Computed values

Compound, Space group, Case, Theory, Remark, Result, experiment
monoclinic MoW2Ta, C2/m, -, HSE06 hybrid DFT, without LO-TO splitting, maximum zone-center phonon frequency (no LO-TO splitting) 252 cm-1, -
hexagonal Al3ZnY3Si2, P-62m, -, PET-OMat-S (machine-learned potential), -, K_0 85 GPa, -
trigonal Cd2Ag2Sr3P4, P-3m1, -, AM05, doubtful: the gap is so narrow that the bands may be crossed or inverted, "computed direct gap E_g,dir 0.151 eV", -
hexagonal SnMo4PN2, P-6m2, -, MACE-MPA-0 (machine-learned potential), doubtful: it relaxed to a cell whose proportions differ from the given one's by over 8%, polycrystalline shear modulus in the Voigt-Reuss-Hill approximation 54.40 GPa; Young's modulus (Voigt–Reuss–Hill average) 144.1 GPa; elastic stiffness coefficient c11 186.6 GPa; elastic stiffness coefficient c12 98.17 GPa; elastic stiffness coefficient c13 113.3 GPa; elastic stiffness coefficient c33 216.7 GPa, -
L12 Pt3Cr, -, "(001) biaxial strain, ε_∥ = +1.5%, ε_⊥ = 0", HSE06 hybrid DFT, without LO-TO splitting, maximum zone-center phonon frequency (no LO-TO splitting) 190 cm-1, -
A15 trichromium silicide, -, -3.6% isotropic strain within the (110) plane, HSE06 hybrid DFT, -, computed VBM–CBM gap 0.0 eV, "unstrained Cr3Si (A15, Pm-3n): band gap 0 eV (metallic, no gap)"
monoclinic SiSn, Cm, -, r2SCAN meta-GGA, -, mean Sn-site bond distance (CN = 4) 2.695 angstrom, -
trigonal GaAl2In3Sb6, P31m, +1.5% isotropic strain within the (0001) plane, SevenNet-0 (machine-learned potential), without LO-TO splitting, maximum zone-center phonon frequency (no LO-TO splitting) 266 cm-1, -
trigonal TiScMg, P3m1, -, DFT-LDA, -, electronic DOS in a window of about ±0.2 eV centered on the Fermi energy 1.123 states/eV per atom; Fermi-surface average of v_F 1.581 10⁵ m/s, -
monoclinic CdGe2Cl6, C2/m, -, r2SCAN+rVV10+SOC, -, computed VBM–CBM gap 3.4 eV, -
LiYCl4, C2/m, -1% uniaxial strain along [010], DD-r2SCANH+SOC, -, "computed direct gap E_g,dir 7.208 eV", -
tetragonal AlGaIn2Sb4, I-42m, -, HSE06 hybrid DFT, -, computed VBM–CBM gap 0.7 eV, -